Computed values

Compound & Space group & Case & Method & Remark & Result \\
\hline
TlMgLi₂ & Fm3̄m, #225 & r2SCAN structure & r2SCAN + Boltzmann transport with a constant mean free path & not checked against measurements & orbital magnetoresistance with the field perpendicular to the current (three-axis average, field × mean free path = 100 T nm) 0.67 %; orbital magnetoresistance with the field perpendicular to the current (three-axis average, field × mean free path = 1000 T nm) 28 %; longitudinal orbital MR ratio [ρ(B) − ρ(0)]/ρ(0) at Bℓ = 100 T nm, three-axis mean 0.42 %; longitudinal orbital MR ratio [ρ(B) − ρ(0)]/ρ(0) at Bℓ = 1000 T nm, three-axis mean 15 % \\
monoclinic HfO₂ & P2₁/c, #14 & carbon substitutional on oxygen, on the O site with 3 Hf neighbours at a mean 2.08 Å, net spin 1 μB at charge +3 and 0 μB at charge +2 & DFT-HSE06 & it has rearranged away from the named sites; one charge is never the lowest (negative U); the spin is unsure & offset ΔQ of the potential energy curve minima for charge states +3 and +2 2.37 amu^½ Å; ΔR_max between charge states +3 and +2 0.14 Å \\
reaction Ni(CH2CHCH2)(Cp)* + O* → Ni(cyclo[CCHCHCHCH])(CH2CHCH2)* + OH* on Ni(111) & - & - & harmonic transition-state theory on rev-vdW-DF2 & this method missed its lab check on barriers; a lower minimum lies just before the saddle & log10(kf/s⁻¹) at 200 °C, per site at unit coverages 2.7; log10(kf/s⁻¹) at 300 °C, per site at unit coverages 4.5; log10(kf/s⁻¹) at 400 °C, per site at unit coverages 5.8 \\
non-crystalline Al₂O₃ with 7.2 surface OH groups per square nanometer & - & reaction [C2H5O]* + MoOCl4 → Cl* + [C2H5O]MoOCl3 at a full inhibitor layer of ethanol (bound by EtOH + OH* → C2H5O* + H2O; 5.4 per nm²), 1.11 nm² cell, gas at 10 Pa & transition-state theory on optB88-vdW//r2SCAN+rVV10 & not checked against measurements; from a constrained structure, not a true saddle; one patch of a glass that a learned potential made; the slab has a lower form; with estimated vibrations & log10 of the net rate per site in s⁻¹ at 250 °C, ignoring competing reactions 2.4; log10 of the net rate per site in s⁻¹ at 400 °C, ignoring competing reactions 1.9; log10 of the net rate per site in s⁻¹ at 550 °C, ignoring competing reactions 1.6 \\
SiCl₃N(CH₃)₂(a) → SiCl₂N(CH₃)₂(a) + Cl(a) on the Si-terminated (110) face of Mo₃Si & - & - & optB88-vdW//rev-vdW-DF2 & the same calculation in rev-vdW-DF2 missed its lab check & transition-state energy referenced to the vapor-phase reactant -0.44 eV \\
gas-phase reaction SeHF → SeH + F & - & - & PBE0-D3(BJ) & - & bond dissociation enthalpy (BDE) at 298 K 315.4 kJ mol⁻¹; reaction entropy ΔSr (298 K, 1 bar) 111 J/(mol K) \\
hexagonal La2O3 & P-3m1 & Bi on La's site & G0W0 from r2SCAN + r2SCAN relaxation energies & spin-orbit coupling matters here, and is left out; r2SCAN misplaces the host's 4f levels; a charge may not be stable; the host's gap may be too narrow; not converged with the cell's size; not checked against measurements & transition level ε(−2/−3) measured from the VBM 4.34 eV; transition level ε(−3/−4) measured from the VBM 4.36 eV \\
alpha-quartz SiO₂ & - & carbon substitutional on oxygen neighboring a boron substitutional on silicon, charge -1, spin 1, about C1 symmetry, nucleus: O with 1 B at 1.47 Å and 1 Si at 1.58 Å, 2.48 Å from the atom with the most spin & r2SCAN on HSE06 geometries & - & nuclear quadrupole coupling constant of ¹⁷O -5.71 MHz; Voronoi spin population of the atom 0.053 electrons \\
clean ruthenium (0001) surface & - & reaction HfCp(NMe2)3 → Hf(C5H5)(NMe2)2* + NMe2* (HfCp(NMe2)3 = (cyclopentadienyl)tris(dimethylamido)hafnium) at a full inhibitor layer of methanesulfonic acid (bound by MeSO3H → CH3SO3* + ½ H2; 5.7 per nm²), less one molecule per cell,, 1.57 nm² cell, gas at 10 Pa & transition-state theory on r2SCAN+rVV10 & not checked against measurements; a structure isn't fully relaxed; from a constrained structure, not a true saddle; the final products' energy is unknown; the inhibitors move aside, over an unknown barrier; with estimated vibrations & log10 of the net rate per site in s⁻¹ at 150 °C, ignoring competing reactions -48.3; log10 of the net rate per site in s⁻¹ at 250 °C, ignoring competing reactions -40.4; log10 of the net rate per site in s⁻¹ at 350 °C, ignoring competing reactions -35.0 \\
a C vacancy near the interface of SiO2 on the polar faces of 4H-SiC & - & 3.1 Å into the 4H-SiC from interface 2, the C face, (000-1), of 4H-SiC against SiO2, at a site bonded to 4 Si, Fermi level at the VBM of 4H-SiC, against graphite & DFT-HSE06 & one site in one model; not checked against measurements & E_form(q = +2) 1.65 eV; E_form(q = +1) 2.95 eV; E_form(q = -1) 7.04 eV; E_form(q = -2) 9.81 eV \\
CH₃C(N)NC(CH₂)O_ads on copper (111) & - & - & rev-vdW-DF2 & this method missed its lab check & formation energy referenced to gas-phase CH₄, H₂O, NH₃ and H₂ 5.98 eV \\
amorphous InGaZnO4 with 6.9 OH per nm² & - & reaction O-SnMe(NMe2)2* + H2O → O-SnMe(NMe2)(OH)* + HNMe2 (co-reactant's ligand exchange; following O-H* + SnMe(NMe2)3 → O-SnMe(NMe2)2* + HNMe2; the grafted Sn is bonded to two O of the surface), 1.16 nm² cell & rev-vdW-DF2//r2SCAN+rVV10 & r2SCAN+rVV10 missed its lab check on barriers; a higher saddle may lie on the way; one patch of a glass that a learned potential made & activation energy from the adsorbed state 0.56 eV; apparent activation energy (TS relative to the separated reactants) -0.31 eV; barrier for the back reaction of the adsorbed products 0.50 eV; maximum uphill energy along the full pathway through desorption, from any state to any later one 0.56 eV \\